{"compound": "Zr2O", "space_group": "P-31m", "method": "HISS", "DOS within ~0.4 eV of EF [states/eV per atom]": 0.255}
{"compound": "Bi2Sb4Se3Te6", "space_group": "Cm", "system": "sheet, 2 layers", "method": "r2SCAN+D3(BJ)-ATM", "remark": "doubtful", "ionization potential [eV]": 5.11}